beta′-AgZn in Pm-3m, no. 221
functional: r2SCAN meta-GGA
density of states within about 0.4 eV of the Fermi level: 0.225 states/eV per atom

Ta2Si in I4/mcm
functional: DFT (PBE)
density of states within about 0.4 eV of the Fermi level: 0.580 states/eV per atom

orthorhombic SrCaFe4As4 in Cmmm, no. 65
functional: DFT-LDA
density of states within about 0.4 eV of the Fermi level: 0.764 states/eV per atom

rock salt ZrN, carbon substitutional on nitrogen, with 12.5% carbon
functional: r2SCAN meta-GGA
density of states within about 0.4 eV of the Fermi level: 0.305 states/eV per atom

trigonal Rb2Hg7 in P-3m1, no. 164
functional: r2SCAN meta-GGA
density of states within about 0.4 eV of the Fermi level: 0.333 states/eV per atom

GaNb4Se8 in F-43m, neutral Nb vacancy, 26-atom cell
functional: GFN1-xTB (tight binding)
density of states within about 0.4 eV of the Fermi level: 0.952 states/eV per atom

Hf3Ge2 in P4/mbm, neutral Hf vacancy (6-fold site), 30-atom cell
functional: r2SCAN meta-GGA
density of states within about 0.4 eV of the Fermi level: 0.595 states/eV per atom

rhombohedral Ga2NP in R3m, no. 160
functional: DFT (PBEsol)
density of states within about 0.4 eV of the Fermi level: 0.078 states/eV per atom

hexagonal V2NbN3 in P-62m, no. 189
functional: DFT (PBEsol)
density of states within about 0.4 eV of the Fermi level: 0.268 states/eV per atom

NiCu2 in I4/mmm, neutral Ni-on-Cu antisite, 27-atom cell
functional: r2SCAN meta-GGA
density of states within about 0.4 eV of the Fermi level: 0.741 states/eV per atom

monoclinic HfRu2IrO8 in P2/m, no. 10, nitrogen substitutional on oxygen (next to 2 Ir and 1 Ru), with 12.5% nitrogen
functional: rev-vdW-DF2
density of states within about 0.4 eV of the Fermi level: 0.551 states/eV per atom

B2 ZrRu, neutral ruthenium-on-zirconium antisite, cell size N_atoms = 32
functional: optB86b-vdW
density of states within about 0.4 eV of the Fermi level: 0.516 states/eV per atom

rhombohedral Nb2Cd3SbP3 in R3m, no. 160
functional: r2SCAN meta-GGA
density of states within about 0.4 eV of the Fermi level: 0.573 states/eV per atom

trigonal LaAl2Ge2 in P-3m1, no. 164, indium substitutional on germanium, on 1 of 12 sublattice sites
functional: optB86b-vdW
density of states within about 0.4 eV of the Fermi level: 0.361 states/eV per atom

TaMoS4, sheet
functional: DFT (PBEsol)
density of states within about 0.4 eV of the Fermi level: 0.461 states/eV per atom

trigonal GeSiCSn in P3m1, no. 156, neutral tin vacancy defect (site 2 of 3), cell size N_atoms = 36
functional: DFT (PBE)
density of states within about 0.4 eV of the Fermi level: 0.136 states/eV per atom

rhombohedral Li4PdCdIn2 in R3m, no. 160, neutral cadmium vacancy defect, cell size N_atoms = 32
functional: AM05
density of states within about 0.4 eV of the Fermi level: 0.332 states/eV per atom

trigonal Ti2VS4Se2 in P3m1, no. 156, antimony substitutional on selenium (site 2 of 2), on 1 of 8 sublattice sites
functional: DFT-LDA
density of states within about 0.4 eV of the Fermi level: 0.477 states/eV per atom
spin polarisation near the Fermi level: 17.89 %
net spin moment of the cell: 3.724 μB
largest spin moment on one atom: 1.186 μB

α′-Ag3In in Pm-3m, Pb substituting for Ag, 1 in 24
functional: DFT (PBEsol)
density of states within about 0.4 eV of the Fermi level: 0.294 states/eV per atom

tetragonal Fe6PtPd in P4/mmm, no. 123
functional: DFT (PBE)
density of states within about 0.4 eV of the Fermi level: 1.086 states/eV per atom
spin polarisation near the Fermi level: -59.52 %
largest spin moment on one atom: 2.732 μB

monoclinic LaB2C2 in C2/m, no. 12
functional: DFT (PBE)
density of states within about 0.4 eV of the Fermi level: 0.190 states/eV per atom

tetragonal GeSi2C2Sn in I-4m2, no. 119
functional: BLYP
density of states within about 0.4 eV of the Fermi level: 0.107 states/eV per atom

Si5C in I-4m2
functional: GFN1-xTB (tight binding)
density of states within about 0.4 eV of the Fermi level: 0.123 states/eV per atom

monoclinic ordered W0.75Mo0.25Si2 in P2/m, no. 10, germanium substitutional on silicon (site 4 of 4), on 1 of 16 sublattice sites
functional: r2SCAN+rVV10
density of states within about 0.4 eV of the Fermi level: 0.104 states/eV per atom